crystal  symmetry  system  theory  result
Hg2TeS  R-3m  on the lattice of Ga2TeS  PBEsol  DOS near EF (about ±0.2 eV) 0.479 states/eV per atom; mean Fermi speed 7.201 10⁵ m/s
TaTiRu2  P4/mmm, No. 123  under biaxial strain of +3% in the (100) plane, other dimensions fixed  LAK  DOS near EF (about ±0.2 eV) 0.719 states/eV per atom
TaNiAl2  I4/mmm, No. 139  -  r2SCAN  DOS near EF (about ±0.2 eV) 0.781 states/eV per atom; mean Fermi speed 2.792 10⁵ m/s
Li2NbSe2  P-4m2, No. 115  +2.4% (001) biaxial strain  rSCAN  DOS near EF (about ±0.2 eV) 0.775 states/eV per atom; E(ε) − E(0) 4.885 meV per atom; average in-plane normal stress (+ tensile, − compressive) 1.501 GPa
cubic NbC  -  -1.5% (111) biaxial strain  r2SCAN  DOS near EF (about ±0.2 eV) 0.348 states/eV per atom; mean Fermi speed 8.487 10⁵ m/s; E(ε) − E(0) 10.14 meV per atom; average in-plane normal stress (+ tensile, − compressive) -9.444 GPa
Ti2VTa2C5  R-3m  +3% biaxial strain in the (0001) plane, other dimensions held  PBEsol  DOS near EF (about ±0.2 eV) 0.385 states/eV per atom
HgSbSe2  R-3m, No. 166  -  r2SCAN  DOS near EF (about ±0.2 eV) 0.483 states/eV per atom; mean Fermi speed 6.923 10⁵ m/s
Ru6GeSi2  P-62m, No. 189  -  PBE  DOS near EF (about ±0.2 eV) 0.890 states/eV per atom